Formula & Space group & System & Method & Remark & Result \\
\hline
pseudomorphic Mo overlayer on Nb(100) & - & 1 monolayer & r²SCAN+rVV10 & - & work function Φ 3.75 eV; minimum first-layer–substrate Nb distance 2.67 Å; average Bader charge of the first-layer atoms -0.48 e; unsigned Hirshfeld spin moment per atom in the outermost layer 1.07 μB; ε_d − E_F (top layer) 0.22 eV \\
MoP & P-6m2 & free-standing 1.12 nm thick (10-10) film, 8 atomic layers, unlike faces with the top one P-terminated, with 9.7 F atoms/nm² adsorbed in an ordered layer on the top face & PBEsol on rescaled r²SCAN geometries & this method missed its lab check on elements' work functions & (Φ_top + Φ_bottom)/2 5.12 eV \\
adsorbed layer of I atoms on Si-terminated Mo5Si3(110) & - & surface cell area 1.01 nm² & rev-vdW-DF2 & - & Φ(θ = 4.0 nm⁻²) 4.87 eV; mean Bader partial charge summed over each adsorbate, at 4.0 adsorbates per square nanometer -0.34 e; Φ(θ = 5.0 nm⁻²) 4.96 eV; mean Bader partial charge summed over each adsorbate, at 5.0 adsorbates per square nanometer -0.34 e; Φ(θ = 6.0 nm⁻²) 5.03 eV; mean Bader partial charge summed over each adsorbate, at 6.0 adsorbates per square nanometer -0.33 e \\
NiSi & Pnma & free-standing 1.26 nm diameter [001] nanowire, 58 atoms per repeat, as Ni29Si29 & PBEsol on rescaled r²SCAN geometries & this method missed its lab check on elements' work functions; partly reconstructed from the ideal cut & work function 4.61 eV \\
O adsorbed on clean Al(100), coverage 18.9 nm⁻² & - & 1.27 nm² surface cell & rev-vdW-DF2//r²SCAN+rVV10 & a rebuilt layer, which a real surface needn't reach; r2SCAN+rVV10 missed its lab check on level shifts & work function Φ 3.75 eV; ΔΦ relative to the unmodified surface -0.69 eV \\
pseudomorphic Cu on graphene & - & 1 monolayer & r²SCAN+rVV10 & - & work function Φ 4.74 eV; minimum first-layer–substrate C distance 3.30 Å; average Bader charge of the first-layer atoms 0.00 e; unsigned Hirshfeld spin moment per atom in the outermost layer 0.00 μB; ε_d − E_F (top layer) -2.09 eV \\
CuAl2 & I4/mcm & free-standing 0.71 nm thick (110) film, 7 atomic layers, both faces Al-terminated and cut 0.77 Å above the next Cu layer & RPBE on rescaled r²SCAN geometries & this method missed its lab check on elements' work functions & work function 4.36 eV \\
TiN & Fm-3m, cubic & isolated 1.8 nm thick (110) slab, 12-atomic-layer-thick film & RPBE on rescaled r²SCAN geometries & this method missed its lab check on elements' work functions & work function 2.92 eV \\
an adlayer of NO on Ru(10-15) & - & 1.35 nm² cell & rev-vdW-DF2 & - & Φ(θ = 11.8 nm⁻²) 6.41 eV; mean Bader partial charge summed over each adsorbate, at 11.8 adsorbates per square nanometer -0.40 e; Φ(θ = 13.3 nm⁻²) 6.28 eV; mean Bader partial charge summed over each adsorbate, at 13.3 adsorbates per square nanometer -0.39 e; Φ(θ = 14.8 nm⁻²) 6.23 eV; mean Bader partial charge summed over each adsorbate, at 14.8 adsorbates per square nanometer -0.39 e \\
an adlayer of CH3 on Mo(111) & - & 1.2 nm² cell & rev-vdW-DF2 & at best metastable in rev-vdW-DF2 & Φ(θ = 11.6 nm⁻²) 4.35 eV; mean Bader partial charge summed over each adsorbate, at 11.6 adsorbates per square nanometer -0.46 e \\
Ir & Fm-3m, cubic & isolated 1.78 nm thick (111) slab, 8-atomic-layer slab, ordered N adsorption on the top side at a coverage of 7.8 × 10¹⁴ atoms/cm² & RPBE on rescaled r²SCAN geometries & this method missed its lab check on elements' work functions & (Φ_top + Φ_bottom)/2 5.71 eV \\
layer of adsorbed NH2 on silicon-terminated CoSi2 (111) & - & surface cell area 1.12 nm² & rev-vdW-DF2 & the surface itself rearranges & Φ(θ = 16.1 nm⁻²) 2.32 eV; mean Bader partial charge summed over each adsorbate, at 16.1 adsorbates per square nanometer -0.72 e \\
lone Y atom on free-standing graphene with a N–O alternately co-doped double vacancy (4 rim atoms substituted) & - & adsorption minimum, periodically repeated 70-atom sheet & r²SCAN+rVV10 & - & E_vac − E_F on the atom's side 4.10 eV \\
B adatom layer on the (111) face of copper & - & surface cell area 0.9 nm² & rev-vdW-DF2 & lies above a mixture of thinner and denser layers in rev-vdW-DF2 & Φ(θ = 11.1 nm⁻²) 5.21 eV; mean Bader partial charge summed over each adsorbate, at 11.1 adsorbates per square nanometer -0.08 e; Φ(θ = 13.3 nm⁻²) 5.10 eV; mean Bader partial charge summed over each adsorbate, at 13.3 adsorbates per square nanometer -0.07 e; Φ(θ = 15.5 nm⁻²) 4.99 eV; mean Bader partial charge summed over each adsorbate, at 15.5 adsorbates per square nanometer -0.07 e \\
pseudomorphic Ni overlayer on Al(111) & - & 1 monolayer & r²SCAN+rVV10 & - & work function Φ 4.52 eV; minimum first-layer–substrate Al distance 2.37 Å; unsigned Hirshfeld spin moment per atom in the outermost layer 0.00 μB; ε_d − E_F (top layer) -1.32 eV \\
CoSi & P213, cubic & free-standing [111] nanowire (d = 0.42 nm), wire stoichiometry Co5Si5, 10 atoms in the 1D unit cell & PBEsol on rescaled r²SCAN geometries & this method missed its lab check on elements' work functions; partly reconstructed from the ideal cut & work function 4.67 eV \\